Computed values

r²SCAN+rVV10 predicts that Y5PTe4 [I4/mmm, tetragonal] has a Bader volume averaged over Y sites of 17.1 Å^3, a Bader volume averaged over P sites of 34.1 Å^3 and a Bader volume averaged over Te sites of 39.4 Å^3.
r²SCAN+rVV10 gives La6Ir2SeS3 [C2/m, monoclinic] a Bader volume averaged over La sites of 22.2 Å^3, a Bader volume averaged over Ir sites of 32.6 Å^3, a Bader volume averaged over Se sites of 31.7 Å^3 and a Bader volume averaged over S sites of 29.6 Å^3.
r2SCAN predicts that HfF4 [I41/amd] has a Bader volume averaged over Hf sites of 9.2 Å^3 and a Bader volume averaged over F sites of 12.6 Å^3.
r²SCAN+rVV10 predicts that C18H18AuN6NaO2S6 [P-1] has a Bader volume averaged over Na sites of 8.9 Å^3, a Bader volume averaged over Au sites of 22.5 Å^3, a Bader volume averaged over C sites of 9.2 Å^3, a Bader volume averaged over O sites of 17.9 Å^3, a Bader volume averaged over N sites of 15.1 Å^3 and a Bader volume averaged over H sites of 6.6 Å^3.
r2SCAN gives Cs3(B12H12)Cl [R-3m, rhombohedral] a Bader volume averaged over Cs sites of 37.9 Å^3, a Bader volume averaged over B sites of 6.7 Å^3, a Bader volume averaged over H sites of 11.0 Å^3 and a Bader volume averaged over Cl sites of 39.6 Å^3.
r2SCAN predicts that MgNi6In8 [R-3, rhombohedral] has a Bader volume averaged over Mg sites of 6.0 Å^3, a Bader volume averaged over Ni sites of 15.7 Å^3 and a Bader volume averaged over In sites of 20.2 Å^3.
r2SCAN gives MgPd4Sb [C2/m] a Bader volume averaged over Mg sites of 5.4 Å^3, a Bader volume averaged over Pd sites of 18.2 Å^3 and a Bader volume averaged over Sb sites of 18.7 Å^3.
r²SCAN+rVV10 gives Mn2ZrTe4 [C2/m, monoclinic] a Bader volume averaged over Mn sites of 13.7 Å^3, a Bader volume averaged over Zr sites of 15.2 Å^3 and a Bader volume averaged over Te sites of 36.6 Å^3.
r²SCAN+rVV10 gives CuMn5Te8 [F-43m, cubic] a Bader volume averaged over Cu sites of 17.2 Å^3, a Bader volume averaged over Mn sites of 13.6 Å^3 and a Bader volume averaged over Te sites of 35.8 Å^3.
r²SCAN+rVV10 gives La2ScZrSb4 [P2/m, monoclinic] a Bader volume averaged over La sites of 23.8 Å^3, a Bader volume averaged over Sc sites of 12.6 Å^3, a Bader volume averaged over Zr sites of 16.8 Å^3 and a Bader volume averaged over Sb sites of 39.4 Å^3.
r2SCAN gives SrLaIr4 [F-43m, cubic] a Bader volume averaged over Sr sites of 15.4 Å^3, a Bader volume averaged over La sites of 19.0 Å^3 and a Bader volume averaged over Ir sites of 19.9 Å^3.
r2SCAN predicts that Na2HP3O9 [P-1, triclinic] has a Bader volume averaged over Na sites of 8.2 Å^3, a Bader volume averaged over H sites of 1.2 Å^3, a Bader volume averaged over P sites of 2.9 Å^3 and a Bader volume averaged over O sites of 16.8 Å^3.
r²SCAN+rVV10 gives InGaSe3 [P61, hexagonal] a Bader volume averaged over In sites of 19.3 Å^3, a Bader volume averaged over Ga sites of 14.4 Å^3 and a Bader volume averaged over Se sites of 33.0 Å^3.
r2SCAN gives SrCaZr8(PO4)12 [P-1] a Bader volume averaged over Sr sites of 18.9 Å^3, a Bader volume averaged over Ca sites of 14.3 Å^3, a Bader volume averaged over Zr sites of 10.1 Å^3, a Bader volume averaged over P sites of 2.8 Å^3 and a Bader volume averaged over O sites of 17.0 Å^3.
r²SCAN+rVV10 predicts that C24H16Br4Cu2FeN8 [P-1, triclinic] has a Bader volume averaged over Cu sites of 14.4 Å^3, a Bader volume averaged over Fe sites of 7.7 Å^3, a Bader volume averaged over C sites of 10.9 Å^3, a Bader volume averaged over N sites of 14.7 Å^3, a Bader volume averaged over H sites of 5.7 Å^3 and a Bader volume averaged over Br sites of 32.5 Å^3.
r2SCAN gives Y2NiPt [Amm2, orthorhombic] a Bader volume averaged over Y sites of 16.1 Å^3, a Bader volume averaged over Ni sites of 23.1 Å^3 and a Bader volume averaged over Pt sites of 29.7 Å^3.